Simulation summary

pristine C54 TiSi2(001), F atom (bonded to C, and to Ti of the surface) of intact adsorbed CF3, coverage = 0.64/nm2 | PBEsol ΔSCF on r²SCAN+rVV10 geometries (remark: its lab check passed, but had no case like this; the thin slab distorts; the surface is metastable, as it has a lower form) | core-level F 1s binding energy (from the Fermi level, calibrated to one measured line): 687.22 eV
amorphous SiO2 on amorphous InGaZnO4 (model 2), added F atom (bonded to 1 Si at 1.64 Å and 1 In at 2.30 Å with an angle of 130°; 0.5 Å into the amorphous SiO2 from the interface) at an O vacancy with added F (charge +1; 0.5 Å into the amorphous SiO2 from the interface) in a stack | HSE06 ΔSCF (remark: atoms' shifts narrowly missed their lab check; one small model of the interface; includes a wider rearrangement of the stack) | core-level F 1s binding energy (from the valence band maximum of amorphous InGaZnO4, calibrated to one measured line): 685.43 eV